MoSTe in R3m by vdW-DF-cx (remark: without LO-TO splitting) -> top zone-centre optical mode 408 cm⁻¹
SnC<sub>3</sub>O<sub>8</sub> in C2, monoclinic by MACE-MPA-0 (machine-learned potential) (remark: without LO-TO splitting) -> top zone-centre optical mode 1132 cm⁻¹